[PBEsol0] AgCu3Cs4Po4 [I-42m] (remark: doubtful: it includes the strain energy of another functional's geometry): enthalpy of mixing ΔH_mix from the P4/nmm end members CsAgPo and CsCuPo = 5.195 meV/atom